{"compound": "cubic GaAs", "method": "G0W0@r²SCAN (with r²SCAN's spin-orbit coupling added)", "calculated G₀W₀+SOC gap difference Eg(direct) − Eg(fundamental) [eV]": 0.00}
{"compound": "Ti3N", "space_group": "P63/mmc, no. 194", "method": "r2SCAN", "mean atomic volume [Å3/atom]": 13.6}